{"compound": "Ta8MnFeP2", "space_group": "P422", "system": "1 + 1 superlattice", "method": "MS0", "net magnetic moment μ [μB/atom]": 0.16}
{"compound": "pretulite (ScPO₄)", "method": "OFR2", "remark": "doubtful: it includes the strain energy of another functional's geometry", "enthalpy of formation [eV atom⁻¹]": -2.94}
{"compound": "SnZnS₂", "system": "nanosheet, two monolayers stacked with a 180° twist, sulfur over hollow sites", "method": "HSE06", "theoretical bandgap energy [eV]": 0.00}
{"compound": "NiAs-type AlAs", "space_group": "P63/mmc", "measured": "AlAs (F-43m): Poisson's ratio 0.27, longitudinal speed of sound 5.7 km/s (approximate, derived from GaAs/AlAs superlattice line frequencies with elastic model, along growth axis, Raman folded acoustic phonons); AlAs (sphalerite, F-43m): Debye temperature 417 K", "method": "GFN1-xTB (tight binding)", "remark": "doubtful: it relaxed to a cell whose proportions differ from the given one's by over 8%", "c44 [GPa]": 35.41, "VRH Poisson's ratio": 0.357, "longitudinal sound speed in the polycrystalline material [km s⁻¹]": 4.898, "vt (polycrystal) [km s⁻¹]": 2.307, "ΘD (elastic) [K]": 302.2}
{"compound": "Sc₂Ti₂GaGe", "space_group": "No. 129", "system": "2/2 superlattice", "method": "optPBE-vdW", "optical reflectance for 589 nm light [%]": 52.74, "n(589 nm)": 3.170, "optical extinction coefficient at a wavelength of 589 nm": 3.073, "n(193 nm)": 1.505, "optical extinction coefficient at a wavelength of 193 nm": 2.586}
{"compound": "ordered Zn₀.₅Cd₀.₅TiO₃", "space_group": "No. 146", "system": "2/2 superlattice", "method": "WC", "remark": "doubtful: it includes the strain energy of another functional's geometry", "enthalpy of formation [eV atom⁻¹]": -2.48}
{"compound": "AgPN2", "space_group": "I-42d", "method": "PBEsol", "remark": "doubtful: two programs disagree under PBEsol", "enthalpy of formation [eV atom⁻¹]": -0.19}
{"compound": "NbMo₂Al", "space_group": "No. 123", "method": "HSE06", "theoretical bandgap energy [eV]": 0.00}
{"compound": "RuWO4", "space_group": "Cmmm", "system": "1 + 1 superlattice", "method": "r2SCAN", "ΘD (elastic) [K]": 518.5}
{"compound": "Ta₂NbMo₃", "space_group": "No. 166", "method": "HSE06", "electronic DOS in a window of about ±0.4 eV centered on the Fermi energy [states/eV per atom]": 0.505}
{"compound": "ordered Sc₂MnFeSi₁.₅Ge₀.₅", "space_group": "No. 6", "system": "2/2 superlattice", "method": "r2SCAN", "volume [A^3/atom]": 16.3}
{"compound": "VSn", "space_group": "No. 191", "method": "r2SCAN", "enthalpy of formation [eV atom⁻¹]": -0.07}
{"compound": "ordered AlSiSb₀.₅P₀.₅", "space_group": "No. 7", "system": "2/2 superlattice", "method": "PBEsol", "enthalpy of formation [eV atom⁻¹]": -0.13}
{"compound": "Cr₃Mo₃Ge₂", "space_group": "No. 155", "system": "1/1 superlattice", "method": "PBEsol", "bulk modulus [GPa]": 251}
{"compound": "CaYSe₂", "space_group": "No. 123", "method": "r2SCAN", "enthalpy of formation [eV atom⁻¹]": -2.16}
{"compound": "ordered SrCuAl₀.₅Ga₀.₅N", "space_group": "No. 11", "system": "2/2 superlattice", "method": "r2SCAN", "electronic DOS in a window of about ±0.4 eV centered on the Fermi energy [states/eV per atom]": 0.271}
{"compound": "NaAgCdSe₂", "space_group": "No. 156", "method": "PBEsol", "arithmetic mean of the Voigt and Reuss shear moduli [GPa]": 13.03, "Young's modulus (Voigt–Reuss–Hill average) [GPa]": 34.61, "c11 [GPa]": 65.41, "c12 [GPa]": 33.11, "c13 [GPa]": 18.69, "c33 [GPa]": 43.16}
{"compound": "TmPtSb", "space_group": "F-43m", "method": "PBEsol", "net magnetic moment μ [μB/atom]": 0.54}
{"compound": "Mg₂LaSmCu₄", "space_group": "No. 187", "system": "1/1 superlattice", "method": "SevenNet-0 (machine-learned potential)", "bulk modulus [GPa]": 63}
{"compound": "Nb2Ru4TiAl", "space_group": "P4/mmm", "system": "2 + 2 superlattice", "method": "r2SCAN", "volume [A^3/atom]": 14.8}
{"compound": "NbPd₄", "space_group": "No. 87", "method": "HSE06", "remark": "doubtful: it includes the strain energy of another functional's geometry", "enthalpy of formation [eV atom⁻¹]": -0.47}
{"compound": "SrCu₂O₂", "space_group": "No. 141", "method": "HSE06", "directionally averaged hole effective mass (harmonic mean) [m0]": 0.829}
{"compound": "BaLiCuO₂", "space_group": "No. 74", "system": "1/1 superlattice", "method": "HSE06", "enthalpy of formation [eV atom⁻¹]": -1.75}
{"compound": "PuGaSn", "space_group": "P6/mmm", "system": "1 + 1 superlattice", "method": "r2SCAN", "enthalpy of formation [eV atom⁻¹]": -0.39}
{"compound": "LaCmCl₆", "space_group": "No. 174", "method": "PBEsol", "enthalpy of formation [eV atom⁻¹]": -2.37}
{"compound": "ordered GaTe₀.₅S₀.₅", "space_group": "No. 186", "method": "GLLB-SC", "electron band mass [m0]": 0.21}
{"compound": "Ti4CrWAl2Ga2", "space_group": "P2/m", "system": "2 + 2 superlattice", "method": "BLYP", "remark": "doubtful: it includes the strain energy of another functional's geometry", "enthalpy of formation [eV atom⁻¹]": -0.16}
{"compound": "Pd₂AgHg", "space_group": "No. 123", "method": "HSE06", "volume [A^3/atom]": 16.9}
{"compound": "CrNi4", "space_group": "I4/m", "method": "SCAN", "remark": "doubtful: a missing or small moment may come from starting with too little spin, or none", "electronic DOS in a window of about ±0.4 eV centered on the Fermi energy [states/eV per atom]": 1.279}
{"compound": "Fe₃CoPt₂", "space_group": "No. 10", "method": "r2SCAN", "remark": "doubtful: it includes the strain energy of another functional's geometry", "enthalpy of formation [eV atom⁻¹]": -0.23}
{"compound": "Fe₃Ni₃C₂", "space_group": "No. 150", "system": "1/1 superlattice", "method": "PBEsol+DMFT", "largest local d moment surviving at long times in the paramagnet [μ_B]": 1.082, "largest unscreened (instantaneous) d-shell local moment [μ_B]": 2.038, "quasiparticle mass renormalization": 2.320}
{"compound": "Ta6RhSb", "space_group": "P-4m2", "system": "2 + 2 superlattice", "method": "HSE06", "theoretical bandgap energy [eV]": 0.00}